Formula, Symmetry, Functional, Result
ZnAlSbTe, Pmm2, r2SCAN, mass per unit volume 4.88 g cm⁻³; energy above the convex hull of competing phases 45 meV/atom; cohesive energy per atom 2.84 eV atom⁻¹
Cs2IrOCl5, Cmcm, r2SCAN, bulk elastic modulus 15 GPa